* Mo2CoRh5 (space group Amm2): r²SCAN (remark: doubtful: it includes the strain energy of another functional's geometry) ΔH_mix relative to MoCo3 (P63/mmc) and MoRh3 (P63/mmc) 0.119 meV per atom